formula, symmetry, case, functional, remark, E_vac − EF [eV]
LaNi2Zn5, -, "(010) film, about 7 Å thick (on the ordered crystal's own axes)", SCAN+rVV10, -, 4.07
LaFeSi2, Cmcm, "(001) surface, 8.0 Å film", hybrid DFT (HSE06), doubtful, 3.57
iridium silicide (Ir3Si2), P-3m1, "(11-20)-oriented surface, 6.0 Å film", HSE12, -, 4.97
IrCo2Ni2Al5, P4mm, "(110) surface, 4.1 Å film", DFT (PBEsol), -, 4.85
La5CoAu2, Pbam, "(010) surface, 6.2 Å film", DFT (r2SCAN), -, 3.00
Fe3GeTe2, P63/mmc, "sheet, 2 layers", TM, -, 4.31
palladium nickel antimonide (Pd3NiSb8), R-3, "(0001)-oriented surface, 11.1 Å film", hybrid DFT (HSE06), -, 4.55
CaAuZn2 intermetallic, -, "slab cut parallel to the (010) plane, about 10 Å thick (on the ordered crystal's own axes)", DFT (r2SCAN), -, 2.85
uranium iridium silicide (UIr2Si2), P4/nmm, "(100)-oriented surface, 4.1 Å film", hybrid DFT (HSE06), not the ground state; doubtful, 3.71
NbAsSe5, P2_1/m, "freestanding sheet, 1 layer", rev-vdW-DF2, -, 4.86
Ir6Al2B, -, "(111) film, about 9 Å thick (on the ordered crystal's own axes), with Ga for the outermost Al", hybrid DFT (HSE06), -, 5.23
MnFeAl2 intermetallic, Fm-3m, "(110)-oriented surface, 8.2 Å film", optPBE-vdW, -, 4.66
Au3InAl intermetallic, P2_1/m, "(001)-oriented surface, 16.1 Å film", r2SCAN-L, -, 4.00
indium tin antimonide (InSnSb), R3m, "(11-20)-oriented surface, 8.5 Å film", mBEEF, -, 4.54
Pd3Cu, Pm-3m, "(111) surface, 11.0 Å film", DFT (PBEsol), -, 5.26
Hf2InB2, Cmmm, "(110) surface, 9.1 Å film", DFT (PBEsol), -, 3.69
Sc3Sb2S, P-3m1, "(10-10) surface, 13.6 Å film", DFT (PBEsol), -, 3.61
yttrium copper aluminum silicide (Y3CuAl3Si2), P-62m, "(10-10)-oriented surface, 17.8 Å film", hybrid DFT (HSE06), -, 2.89
Zr3Co2PdAl3, P-62m, "(10-10) surface, 12.0 Å film", DFT-LDA, -, 4.01
Ca2YGa6, P6/mmm, "(10-10) surface, 19.0 Å film", DFT (PBEsol), -, 4.07
TiAl6 intermetallic, C2/m, "(100)-oriented surface, 9.5 Å film", WC, -, 3.74
lanthanum palladium gallium germanide (La3PdGa3Ge2), P-62m, "(10-10)-oriented surface, 12.5 Å film", DFT (PBEsol), -, 2.63
Mn5Fe intermetallic, -, "slab cut parallel to the (010) plane, about 11 Å thick, with Cr for the outermost Mn", DFT-LDA, doubtful, 5.23
Pt2AuSn4, R-3m, "(10-11) surface, 11.3 Å film", DFT (PBEsol), -, 4.37
Mg2In7 intermetallic, P-31m, "(10-11)-oriented surface, 8.4 Å film", DFT (r2SCAN), -, 3.93
BaGa intermetallic, I4/mmm, "(100)-oriented surface, 11.0 Å film", DFT (r2SCAN), -, 3.08
Li2IrSi3, P63/mmc, "(10-10) surface, 8.6 Å film", hybrid DFT (HSE06), -, 3.91
titanium nickel nitride (Ti6Ni2N), C2/m, "(100)-oriented surface, 15.1 Å film", hybrid DFT (HSE06), -, 4.71
Sr2CuO2ClBr(100), I4mm, 5.9 Å film, DFT (r2SCAN), -, 4.53
InSbTe2, P21/m, "sheet, 2 layers", HISS, doubtful, 4.30
MgScZrIr intermetallic, F-43m, "(110)-oriented surface, 4.7 Å film", DFT (r2SCAN), -, 3.80
SrZn2Al2 intermetallic, -, "slab cut parallel to the (100) plane, about 8 Å thick (on the ordered crystal's own axes), with In for the outermost Al", DFT-LDA, -, 4.07